Calculated properties

Task: estimate the PBEsol result for a neutral missing S atom (VS) (site 3 of 3) in ordered ZnS0.6Se0.4 [Cm, monoclinic] (30-atom cell, chemical potentials of the pure elements).
Answer: E_form 3.71 eV

Q: What does PBE give for a neutral Cd-on-As antisite defect (CdAs) in As1 Cd2 I1 [R3m, rhombohedral] (28-atom cell, chemical potentials of the pure elements) (remark: doubtful: it includes the strain energy of another functional's geometry)?
A: The E_form is 1.60 eV.

Task: estimate the PBEsol result for a neutral O vacancy (site 2 of 4) in HfSn3O8 [P2/m] (24-atom cell, from the pure elements) (remark: doubtful: it includes the strain energy of another functional's geometry).
Answer: E_form 3.91 eV

Q: What does PET-OMat-S (machine-learned potential) give for a neutral C vacancy in HfZrC2 [R-3m] (28-atom cell, from the pure elements)?
A: The E_form is 1.16 eV.